First-principles data

r2SCAN+U run on CeU2O6 in I4/mmm, #139 finished: magnetic moment per atom = 0.44 μ_B/atom
r2SCAN run on Bi2HfO4Te in P4/mmm, #123 finished: magnetic moment per atom = 0.00 μ_B/atom
PBE run on BaHgGeSe4 in Ama2 finished: magnetic moment per atom = 0.00 μ_B/atom
r2SCAN run on Sr3ScAlP4 in C2 finished: magnetic moment per atom = 0.00 μ_B/atom